Relaxed structures from a DFT study of Pt on B's site in Al7BN8 (Cm)

They can include metastable forms and reference structures, such as a clean host or a free molecule. Learned potentials proposed many of the starting structures, and made any amorphous part.

A periodic cell (Al105B14N120Pt, charge +3), relaxed in r2SCAN with forces of up to 0.15 eV/Å left:
240
Lattice="9.7746 -9.1373 5.2844 -9.7746 -9.1373 -5.2844 4.8652 -9.1373 -10.5552" pbc="T T T"
N -1.729 -19.967 -13.236
Al -4.879 -16.677 -13.172
N -1.729 -16.583 -13.236
Al 0.067 -22.893 -13.139
Al 0.067 -13.656 -13.138
N 0.825 -21.371 -12.267
Pt -2.138 -18.275 -12.319
N 0.47 -18.275 -12.273
N -4.242 -15.22 -12.271
N 0.825 -15.178 -12.267
Al -2.426 -15.069 -12.229
N 2.968 -21.334 -10.67
N 2.968 -15.215 -10.67
N -1.92 -12.175 -10.683
Al -4.923 -15.222 -10.552
Al -0.019 -12.169 -10.552
N 3.118 -24.372 -10.527
Al 0.125 -21.343 -10.516
Al 4.866 -21.325 -10.549
N 3.072 -18.275 -10.531
N -1.763 -15.229 -10.53
Al 0.125 -15.207 -10.516
Al 4.866 -15.225 -10.549
N 3.118 -12.177 -10.526
N -1.821 -18.275 -10.373
Al 0.106 -18.275 -10.435
Al 2.462 -10.687 -9.651
N 5.491 -25.91 -9.636
Al 2.475 -22.888 -9.634
N 5.487 -22.822 -9.629
N 0.628 -19.808 -9.607
Al 2.512 -19.79 -9.618
N 5.463 -19.821 -9.631
Al 2.512 -16.759 -9.618
N -4.29 -16.72 -9.623
N 0.628 -16.742 -9.607
N 5.463 -16.729 -9.631
N -4.277 -13.737 -9.643
Al -2.399 -13.709 -9.628
N 0.594 -13.665 -9.625
Al 2.475 -13.661 -9.634
N 5.487 -13.728 -9.629
N 0.593 -10.68 -9.63
N 5.491 -10.64 -9.635
Al -2.438 -16.621 -9.526
Al 4.932 -22.834 -7.858
Al 9.829 -19.798 -7.85
Al 9.829 -16.752 -7.851
Al -4.823 -13.699 -7.865
Al 4.932 -13.715 -7.857
Al -4.815 -10.676 -7.871
Al 4.895 -10.736 -7.888
Al 0.056 -10.646 -7.855
N 3.025 -22.973 -7.792
N 7.924 -22.662 -7.809
N 7.906 -19.917 -7.798
Al 0.081 -19.819 -7.823
Al 4.944 -19.781 -7.847
N 3.031 -19.675 -7.784
N 3.031 -16.875 -7.784
Al 4.944 -16.769 -7.847
Al 0.081 -16.732 -7.823
N -1.84 -16.617 -7.752
N 7.906 -16.633 -7.798
N 7.924 -13.888 -7.809
N -1.853 -13.835 -7.794
Al 0.065 -13.712 -7.844
N 3.026 -13.577 -7.792
N -6.734 -10.793 -7.805
N 3.017 -10.784 -7.799
N -1.857 -10.534 -7.803
N 3.017 -7.491 -7.799
N 0.655 -21.333 -6.978
Al 2.492 -21.325 -6.968
N 5.698 -21.315 -7.008
B 7.32 -21.277 -6.986
N 10.421 -21.302 -6.98
N 0.816 -18.276 -7.006
B 2.449 -18.275 -6.982
N 5.534 -18.275 -6.987
Al 7.369 -18.275 -6.972
N 10.582 -18.275 -7.004
B 7.32 -15.272 -6.986
N -4.07 -15.227 -7.012
B -2.442 -15.209 -6.966
N 0.655 -15.218 -6.978
Al 2.492 -15.226 -6.968
N 5.698 -15.235 -7.008
N 10.421 -15.248 -6.98
B -7.322 -12.2 -7.035
N -4.227 -12.189 -7.012
Al -2.389 -12.182 -6.988
N 0.813 -12.177 -7.009
B 2.432 -12.189 -6.988
N 5.533 -12.193 -6.987
N -4.069 -9.137 -7.032
B -2.438 -9.137 -7.016
N 0.647 -9.137 -6.991
Al 2.476 -9.138 -6.981
N 5.598 -9.138 -6.996
Al 7.348 -12.343 -6.945
N 2.972 -18.275 -5.394
N 12.738 -18.275 -5.385
N -1.913 -15.227 -5.39
N 7.855 -15.237 -5.399
N -6.776 -12.221 -5.44
N 2.963 -12.175 -5.396
N -1.908 -9.137 -5.415
N 2.962 -6.099 -5.396
Al 4.871 -18.275 -5.273
N 8.011 -18.275 -5.254
Al 9.883 -18.274 -5.251
Al 14.625 -18.275 -5.275
Al -0.011 -15.228 -5.265
Al 9.755 -15.242 -5.269
Al -4.875 -12.203 -5.303
N -1.75 -12.196 -5.263
Al 0.122 -12.189 -5.256
Al 4.852 -12.19 -5.267
N -6.628 -9.138 -5.256
Al -4.737 -9.138 -5.283
Al -0.012 -9.137 -5.281
Al 0.122 -6.086 -5.256
N 3.133 -21.327 -5.248
Al 5.005 -21.318 -5.25
Al 0.124 -18.275 -5.243
N 3.133 -15.223 -5.248
Al 5.005 -15.231 -5.249
N 8.012 -12.184 -5.246
N 3.104 -9.137 -5.248
Al 4.952 -9.138 -5.174
Al -7.299 -10.685 -4.512
Al -7.299 -7.59 -4.513
N 0.611 -19.825 -4.353
Al 2.49 -19.832 -4.369
N 5.493 -19.772 -4.359
Al 7.37 -19.757 -4.36
Al -2.396 -16.786 -4.355
N 5.493 -16.778 -4.359
Al 7.37 -16.792 -4.359
N 0.611 -16.725 -4.353
Al 2.49 -16.718 -4.368
Al 12.237 -16.725 -4.367
N -4.274 -13.683 -4.357
Al -2.39 -13.676 -4.361
N 0.606 -13.73 -4.352
Al 2.482 -13.738 -4.367
N 5.498 -13.675 -4.358
N -4.242 -10.691 -4.403
Al -2.359 -10.694 -4.405
Al 2.46 -10.633 -4.355
N -4.242 -7.584 -4.403
Al -2.36 -7.58 -4.404
Al 2.459 -7.641 -4.355
N 0.606 -4.545 -4.352
Al 2.481 -4.537 -4.366
N 10.368 -16.732 -4.346
Al 7.376 -13.704 -4.344
N 10.368 -13.747 -4.34
N 5.484 -10.692 -4.338
N 0.581 -10.635 -4.349
N 0.581 -7.64 -4.349
Al 7.337 -10.792 -4.241
Al 0.073 -16.765 -2.578
Al 9.831 -16.766 -2.571
Al 4.959 -16.736 -2.586
Al 0.071 -13.694 -2.579
Al 4.951 -13.713 -2.581
Al 9.839 -13.701 -2.56
Al -4.648 -10.755 -2.631
Al 0.051 -10.668 -2.571
Al 0.05 -7.607 -2.571
Al -4.648 -7.519 -2.631
Al 0.071 -4.58 -2.579
N -1.841 -16.881 -2.515
N 7.918 -16.878 -2.518
N 3.04 -16.619 -2.52
N 3.033 -13.822 -2.527
N -1.844 -13.584 -2.514
N 7.921 -13.577 -2.509
N -1.904 -10.78 -2.519
N 7.934 -10.795 -2.467
Al 4.929 -10.651 -2.549
N 3.021 -10.53 -2.52
N 3.02 -7.745 -2.52
Al 4.929 -7.622 -2.549
N -1.905 -7.494 -2.519
N -1.844 -4.691 -2.513
N 3.033 -4.453 -2.527
B 2.453 -15.212 -1.75
N 0.669 -18.275 -1.706
Al 2.508 -18.275 -1.731
Al -2.38 -15.24 -1.7
N 0.826 -15.227 -1.737
N 5.547 -15.223 -1.728
Al 7.385 -15.23 -1.703
N 10.588 -15.235 -1.725
B 12.206 -15.223 -1.704
B -2.417 -12.226 -1.698
N 0.643 -12.178 -1.714
Al 2.486 -12.177 -1.705
N 5.704 -12.184 -1.727
B 7.332 -12.202 -1.682
Al -2.398 -9.137 -1.7
N 0.795 -9.137 -1.731
B 2.435 -9.137 -1.713
N 5.539 -9.137 -1.71
Al 7.379 -9.137 -1.667
N 0.643 -6.097 -1.714
Al 2.486 -6.097 -1.705
B -2.417 -6.049 -1.698
Al -2.381 -3.034 -1.699
N 0.826 -3.048 -1.737
N 2.998 -15.191 -0.156
N 7.861 -12.184 -0.105
N 2.97 -9.137 -0.124
Al 0.118 -15.215 0.011
Al 4.899 -15.209 -0.019
N 8.024 -15.216 0.021
N 3.132 -12.169 0.017
Al 5.011 -12.177 0.03
Al 9.763 -12.185 0.019
Al 0.114 -9.137 0.025
Al 4.874 -9.137 0.012
N 8.022 -9.137 0.044
N 3.132 -6.106 0.017
Al 5.011 -6.098 0.029
Al 0.118 -3.059 0.011
Al 2.5 -13.652 0.901
N 5.5 -13.73 0.928
Al 7.384 -13.735 0.924
Al 2.486 -10.684 0.91
N 5.497 -10.633 0.927
Al 7.379 -10.626 0.929
Al 2.486 -7.591 0.911
N 5.497 -7.642 0.927
Al 2.499 -4.623 0.901
Al 9.848 -10.647 2.706
N 7.933 -10.531 2.77
B 7.345 -9.137 3.564

A periodic cell (Al105B14N120Pt, charge -1), relaxed in r2SCAN:
240
Lattice="9.7746 -9.1373 5.2844 -9.7746 -9.1373 -5.2844 4.8652 -9.1373 -10.5552" pbc="T T T"
N -1.717 -20.245 -13.33
N -1.719 -16.306 -13.329
Al -4.846 -16.702 -13.161
Al 0.03 -13.67 -13.123
Pt -2.155 -18.275 -12.571
N 0.843 -21.367 -12.27
N 0.411 -18.275 -12.3
N -4.256 -15.201 -12.271
N 0.842 -15.182 -12.27
Al -2.422 -15.067 -12.232
N 2.981 -21.332 -10.674
N 2.981 -15.218 -10.674
N -1.92 -12.161 -10.665
N 3.07 -18.275 -10.558
Al -4.911 -15.222 -10.557
Al -0.024 -12.172 -10.55
Al 4.868 -9.138 -10.552
N 3.118 -24.364 -10.536
Al 0.105 -21.33 -10.527
N -1.772 -15.204 -10.51
Al 0.105 -15.219 -10.527
N 3.118 -12.185 -10.536
Al -0.06 -18.274 -10.439
N -1.822 -18.274 -10.053
N 5.479 -25.903 -9.651
N 5.479 -10.647 -9.652
Al 2.477 -22.878 -9.643
N 5.486 -22.821 -9.633
N 0.629 -19.806 -9.627
Al 2.484 -19.781 -9.645
N 5.463 -19.815 -9.639
Al 2.484 -16.768 -9.644
N -4.301 -16.703 -9.623
N 0.629 -16.743 -9.627
N 5.463 -16.734 -9.638
N -4.285 -13.722 -9.64
Al -2.402 -13.709 -9.622
N 0.599 -13.669 -9.633
Al 2.477 -13.671 -9.643
N 5.486 -13.729 -9.634
N 0.601 -10.679 -9.634
Al 2.479 -10.695 -9.648
Al -2.415 -16.664 -9.535
Al 4.931 -22.836 -7.859
Al 0.043 -19.824 -7.856
Al 4.933 -19.778 -7.854
Al 9.82 -19.798 -7.851
Al 4.933 -16.772 -7.854
Al 9.82 -16.752 -7.852
Al 0.043 -16.725 -7.857
Al -4.825 -13.693 -7.862
Al 0.06 -13.71 -7.854
Al 4.932 -13.714 -7.859
Al -4.825 -10.667 -7.865
Al 4.929 -10.711 -7.877
Al 0.07 -10.646 -7.856
N 3.02 -22.961 -7.803
N 7.89 -22.585 -7.769
N 7.904 -19.889 -7.801
N 3.02 -19.668 -7.802
N 3.02 -16.881 -7.802
N 7.904 -16.661 -7.801
N 7.89 -13.964 -7.77
N -1.852 -13.804 -7.787
Al 9.805 -13.742 -7.839
N 3.02 -13.588 -7.803
N -6.739 -10.783 -7.827
N 3.014 -10.805 -7.805
N -1.848 -10.529 -7.797
N 3.014 -7.47 -7.805
N -1.874 -16.54 -7.702
N 5.527 -9.138 -7.057
N 0.646 -21.329 -6.985
Al 2.483 -21.318 -6.983
N 5.679 -21.3 -7.016
B 7.333 -21.286 -7.019
N 10.416 -21.303 -6.983
N 0.791 -18.274 -7.024
B 2.432 -18.274 -7.007
N 5.525 -18.275 -6.986
Al 7.364 -18.275 -6.969
N 10.581 -18.275 -7.006
B 7.333 -15.263 -7.019
N -4.087 -15.217 -7.002
B -2.434 -15.231 -6.961
N 0.646 -15.221 -6.985
Al 2.484 -15.232 -6.983
N 5.68 -15.25 -7.016
N 10.416 -15.246 -6.983
B -7.317 -12.205 -7.013
N -4.232 -12.178 -7.005
Al -2.391 -12.173 -6.977
N 0.811 -12.179 -7.012
B 2.438 -12.178 -7.001
N 5.519 -12.211 -6.987
N -4.059 -9.136 -7.026
B -2.426 -9.137 -7.011
N 0.672 -9.137 -6.997
Al 2.518 -9.138 -6.984
Al 7.354 -12.344 -6.948
N -6.803 -12.206 -5.489
N 2.962 -18.275 -5.409
N 12.739 -18.275 -5.39
N 7.855 -15.251 -5.381
N -1.923 -15.207 -5.357
N 2.964 -12.182 -5.402
N -1.879 -9.137 -5.416
N 2.964 -6.093 -5.402
N 3.127 -21.32 -5.261
Al 5.005 -21.312 -5.257
Al 0.111 -18.275 -5.26
Al 4.863 -18.274 -5.274
Al 9.885 -18.274 -5.251
Al -0.023 -15.223 -5.271
N 3.127 -15.229 -5.261
Al 5.005 -15.236 -5.258
Al 9.751 -15.239 -5.266
Al -4.907 -12.175 -5.296
N -1.745 -12.182 -5.253
Al 0.129 -12.183 -5.255
Al 4.865 -12.19 -5.273
N -6.62 -9.137 -5.29
Al -4.747 -9.138 -5.268
Al 0.01 -9.138 -5.285
N 3.139 -9.137 -5.251
Al 0.129 -6.091 -5.255
N 8.011 -18.275 -5.246
N 8.003 -12.207 -5.226
Al 5.043 -9.137 -5.237
N 0.601 -19.823 -4.364
Al 2.482 -19.83 -4.375
N 5.489 -19.767 -4.355
Al 7.37 -19.76 -4.355
Al -2.4 -16.78 -4.362
N 5.489 -16.782 -4.355
Al 7.37 -16.79 -4.355
N 0.601 -16.726 -4.364
Al 2.482 -16.719 -4.375
Al 12.254 -16.717 -4.364
Al -2.41 -13.657 -4.353
N 0.611 -13.729 -4.359
Al 2.489 -13.737 -4.375
N 5.49 -13.689 -4.355
Al -7.277 -10.662 -4.424
N -4.225 -10.685 -4.403
Al -2.368 -10.68 -4.39
N 0.606 -10.633 -4.351
Al 2.495 -10.626 -4.363
Al -7.277 -7.613 -4.424
N -4.225 -7.589 -4.403
Al -2.369 -7.594 -4.39
N 0.605 -7.642 -4.351
Al 2.495 -7.649 -4.363
N 0.61 -4.546 -4.359
Al 2.488 -4.538 -4.375
N 10.376 -16.733 -4.349
N -4.302 -13.669 -4.349
Al 7.373 -13.703 -4.338
N 10.373 -13.742 -4.348
N 5.474 -10.709 -4.339
Al 7.359 -10.747 -4.25
Al 0.071 -16.763 -2.583
Al 9.845 -16.766 -2.571
Al 4.949 -16.743 -2.58
Al 0.069 -13.691 -2.586
Al 4.95 -13.718 -2.578
Al 9.834 -13.702 -2.569
Al -4.765 -10.78 -2.642
Al 0.049 -10.662 -2.575
Al 4.943 -10.654 -2.564
Al 0.049 -7.613 -2.575
Al 4.942 -7.62 -2.564
Al -4.766 -7.494 -2.642
Al 0.069 -4.584 -2.585
N -1.847 -16.88 -2.52
N 7.926 -16.883 -2.513
N 3.035 -16.628 -2.543
N 3.032 -13.811 -2.541
N -1.845 -13.581 -2.517
N 7.923 -13.607 -2.502
N -1.885 -10.766 -2.522
N 3.027 -10.53 -2.514
N 3.027 -7.745 -2.514
N -1.885 -7.509 -2.522
N -1.844 -4.693 -2.516
N 3.032 -4.463 -2.541
N 7.901 -10.871 -2.417
N 0.812 -15.221 -1.752
N 0.812 -3.054 -1.752
N 0.659 -18.275 -1.718
Al 2.503 -18.274 -1.723
Al -2.385 -15.234 -1.704
B 2.457 -15.206 -1.728
N 5.543 -15.232 -1.721
Al 7.383 -15.238 -1.692
N 10.585 -15.232 -1.727
B 12.213 -15.234 -1.717
B -2.43 -12.222 -1.698
N 0.647 -12.176 -1.72
Al 2.491 -12.178 -1.705
N 5.688 -12.193 -1.717
B 7.341 -12.18 -1.676
Al -2.476 -9.137 -1.716
N 0.808 -9.138 -1.734
B 2.447 -9.137 -1.716
N 5.54 -9.137 -1.715
Al 7.384 -9.137 -1.709
B -2.43 -6.053 -1.698
N 0.647 -6.099 -1.719
Al 2.491 -6.096 -1.705
Al -2.385 -3.04 -1.704
N 2.971 -15.206 -0.204
N 7.852 -12.205 -0.073
N 2.976 -9.137 -0.124
Al 0.131 -15.223 0.009
Al 4.868 -15.237 -0.011
N 8.029 -15.23 0.032
Al 0.005 -12.189 0.003
N 3.12 -12.179 0.026
Al 4.998 -12.187 0.032
Al 9.752 -12.189 0.014
Al 0.098 -9.138 0.01
Al 4.879 -9.137 0.002
N 8.008 -9.137 0.032
Al 0.005 -6.087 0.003
N 3.12 -6.095 0.026
Al 4.998 -6.088 0.032
Al 0.131 -3.052 0.008
Al 7.365 -13.755 0.932
Al 2.501 -13.682 0.919
N 5.473 -13.743 0.936
Al 2.485 -10.684 0.912
N 5.492 -10.635 0.926
Al 7.375 -10.631 0.922
Al 2.485 -7.59 0.913
N 5.492 -7.639 0.925
Al 2.501 -4.592 0.918
Al 9.846 -10.649 2.702
N 7.927 -10.532 2.764
B 7.346 -9.137 3.567

A periodic cell (Al105B14N120Pt, charge -3), relaxed in r2SCAN with forces of up to 0.13 eV/Å left:
240
Lattice="9.7746 -9.1373 5.2844 -9.7746 -9.1373 -5.2844 4.8652 -9.1373 -10.5552" pbc="T T T"
N -1.508 -16.128 -13.483
N -1.642 -20.254 -13.389
Al -4.811 -16.711 -13.154
Al 0.024 -22.83 -13.126
Al 0.001 -13.733 -13.118
Pt -2.575 -17.805 -12.594
N 0.867 -21.339 -12.275
N 0.613 -18.279 -12.274
N -4.287 -15.155 -12.273
Al -2.433 -15.167 -12.257
N 0.894 -15.2 -12.261
N 3 -21.317 -10.674
N 3.015 -15.219 -10.664
N -1.922 -12.161 -10.658
N 3.1 -24.338 -10.554
Al -4.919 -15.218 -10.564
Al -0.028 -12.186 -10.562
N 3.121 -12.193 -10.551
Al 0.111 -21.308 -10.542
Al -0.031 -18.27 -10.509
N 3.13 -18.27 -10.537
N -1.76 -15.203 -10.519
Al 0.117 -15.231 -10.539
N -1.792 -18.281 -10.123
N 5.418 -25.878 -9.699
Al 2.473 -22.857 -9.653
N 0.591 -10.686 -9.653
Al 2.466 -10.708 -9.662
N 5.467 -10.644 -9.655
N 5.489 -22.814 -9.639
N 0.646 -19.796 -9.63
Al 2.498 -19.768 -9.649
N 5.488 -19.812 -9.631
Al 2.502 -16.771 -9.649
N -4.316 -16.707 -9.625
Al -2.421 -16.69 -9.597
N 0.649 -16.747 -9.632
N 5.493 -16.727 -9.629
N -4.287 -13.718 -9.637
Al -2.404 -13.72 -9.638
N 0.607 -13.675 -9.638
Al 2.487 -13.679 -9.648
N 5.503 -13.718 -9.631
Al 4.925 -22.815 -7.866
Al 0.043 -19.813 -7.874
Al 4.94 -19.77 -7.853
Al 9.823 -19.813 -7.852
Al 4.943 -16.765 -7.852
Al 0.041 -16.73 -7.878
Al 9.826 -16.74 -7.852
Al -4.817 -13.685 -7.858
Al 0.055 -13.718 -7.863
Al 4.945 -13.714 -7.856
Al -4.817 -10.663 -7.862
Al 4.88 -10.739 -7.885
Al 0.101 -10.639 -7.859
N 3.011 -22.928 -7.82
N 7.914 -19.881 -7.799
N 3.027 -19.657 -7.799
N 3.032 -16.882 -7.8
N 7.915 -16.659 -7.796
N 7.888 -13.956 -7.757
N -1.856 -13.81 -7.794
N 3.027 -13.608 -7.811
N 2.966 -10.869 -7.829
N -6.734 -10.774 -7.835
N -1.828 -10.527 -7.803
N 2.997 -7.408 -7.816
N 7.867 -22.587 -7.747
N -1.878 -16.548 -7.731
N 0.641 -21.316 -6.988
Al 2.481 -21.306 -6.987
N 5.674 -21.283 -7.014
B 7.329 -21.305 -7.018
N 10.409 -21.332 -6.997
N 0.795 -18.271 -7.027
B 2.441 -18.272 -7.012
N 5.531 -18.268 -6.985
Al 7.372 -18.272 -6.971
N 10.578 -18.275 -7.014
N -4.082 -15.214 -7
B -2.434 -15.232 -6.978
N 0.644 -15.229 -6.992
Al 2.485 -15.237 -6.987
N 5.685 -15.25 -7.009
B 7.34 -15.248 -7.012
N 10.411 -15.224 -6.998
Al 7.376 -12.277 -6.986
B -7.309 -12.193 -7.01
N -4.228 -12.173 -6.996
Al -2.386 -12.168 -6.981
N 0.798 -12.195 -7.017
B 2.426 -12.177 -7.029
N 5.528 -12.213 -6.989
N 5.11 -9.195 -7.001
N -4.041 -9.137 -7.033
B -2.4 -9.137 -7.008
N 0.735 -9.136 -7.011
Al 2.637 -9.131 -6.981
N -6.806 -12.187 -5.504
N 2.968 -18.271 -5.41
N 12.726 -18.276 -5.394
N -1.918 -15.21 -5.364
N 7.858 -15.244 -5.378
N 2.967 -12.181 -5.405
N -1.826 -9.142 -5.434
N 2.957 -6.085 -5.398
N 3.127 -21.312 -5.263
Al 5.008 -21.31 -5.258
Al 0.111 -18.272 -5.269
Al 4.871 -18.271 -5.271
Al 9.89 -18.27 -5.255
Al 14.631 -18.27 -5.271
Al -0.019 -15.224 -5.277
N 3.128 -15.231 -5.263
Al 5.008 -15.232 -5.253
Al 9.755 -15.225 -5.276
N -1.739 -12.19 -5.26
Al 0.129 -12.19 -5.263
Al 4.869 -12.18 -5.277
Al -4.908 -12.143 -5.27
N -6.608 -9.131 -5.287
Al -4.726 -9.136 -5.267
Al 0.063 -9.138 -5.3
Al 0.137 -6.078 -5.263
N 8.013 -18.27 -5.248
N 8.004 -12.192 -5.241
N 3.054 -9.134 -5.176
Al 4.941 -9.142 -5.206
N 0.601 -19.817 -4.367
Al 2.485 -19.824 -4.375
N 5.497 -19.764 -4.355
Al 7.381 -19.758 -4.353
Al -2.396 -16.779 -4.365
N 5.498 -16.778 -4.354
Al 7.381 -16.784 -4.351
N 0.601 -16.728 -4.367
Al 2.484 -16.72 -4.375
N 10.379 -16.722 -4.365
Al 12.265 -16.696 -4.365
N -4.297 -13.659 -4.352
Al -2.41 -13.653 -4.356
N 0.619 -13.732 -4.368
Al 2.497 -13.731 -4.38
N 5.492 -13.686 -4.353
Al 7.375 -13.685 -4.353
N 10.368 -13.726 -4.356
N -4.179 -10.667 -4.404
Al -2.333 -10.673 -4.388
Al -7.274 -10.636 -4.391
Al -7.314 -7.639 -4.374
N -4.148 -7.617 -4.415
Al -2.312 -7.603 -4.396
N 0.621 -4.535 -4.362
Al 2.497 -4.534 -4.378
N 5.467 -10.701 -4.328
Al 7.359 -10.722 -4.283
N 0.604 -10.649 -4.349
Al 2.479 -10.642 -4.342
N 0.6 -7.625 -4.348
Al 2.478 -7.627 -4.341
Al 0.072 -16.76 -2.582
Al 9.876 -16.769 -2.575
Al 4.956 -16.744 -2.575
N 3.04 -16.636 -2.554
N 3.043 -13.807 -2.551
Al 0.076 -13.687 -2.596
Al 4.957 -13.723 -2.57
Al 9.831 -13.691 -2.577
Al -4.767 -10.701 -2.63
Al 0.075 -10.667 -2.573
Al 4.948 -10.659 -2.556
Al -4.69 -7.564 -2.632
Al 0.075 -7.602 -2.57
Al 4.949 -7.613 -2.565
Al 0.082 -4.579 -2.589
N -1.848 -16.876 -2.522
N 7.947 -16.88 -2.517
N -1.832 -13.578 -2.529
N 7.918 -13.598 -2.508
N -1.828 -10.775 -2.523
N 3.034 -10.536 -2.495
N 3.035 -7.733 -2.496
N -1.827 -7.502 -2.521
N -1.822 -4.69 -2.523
N 3.043 -4.457 -2.546
N 7.899 -10.861 -2.434
N 0.807 -15.215 -1.768
N 0.817 -3.047 -1.759
N 0.66 -18.275 -1.724
Al 2.509 -18.27 -1.713
Al -2.39 -15.218 -1.719
B 2.458 -15.207 -1.721
N 5.541 -15.235 -1.704
Al 7.385 -15.24 -1.692
N 10.577 -15.216 -1.736
B 12.209 -15.237 -1.749
B -2.417 -12.195 -1.705
N 0.667 -12.182 -1.718
Al 2.507 -12.19 -1.694
N 5.693 -12.196 -1.708
B 7.34 -12.179 -1.684
Al -2.397 -9.141 -1.704
N 0.832 -9.135 -1.732
B 2.459 -9.136 -1.707
N 5.543 -9.134 -1.713
Al 7.387 -9.133 -1.722
B -2.406 -6.063 -1.693
N 0.67 -6.086 -1.715
Al 2.51 -6.08 -1.696
Al -2.39 -3.055 -1.716
N 2.953 -15.219 -0.229
N 7.853 -12.204 -0.074
N 2.987 -9.135 -0.113
Al 4.85 -15.28 0.028
Al 0.114 -15.202 -0.01
N 8.044 -15.216 0.024
Al 0.021 -12.18 0.003
N 3.129 -12.194 0.038
Al 5.003 -12.206 0.043
Al 9.753 -12.185 0.01
Al 0.137 -9.132 0.02
Al 4.887 -9.138 0.004
N 8.008 -9.137 0.025
Al 0.031 -6.08 0.009
N 3.133 -6.079 0.036
Al 5.008 -6.075 0.036
Al 0.138 -3.047 0.003
N 5.471 -13.761 0.941
Al 7.36 -13.762 0.936
Al 2.51 -13.712 0.935
Al 2.505 -10.692 0.922
N 5.495 -10.64 0.924
Al 7.376 -10.632 0.919
Al 2.508 -7.579 0.921
N 5.497 -7.636 0.923
Al 2.523 -4.56 0.93
Al 9.846 -10.647 2.7
N 7.925 -10.535 2.762
B 7.34 -9.137 3.571
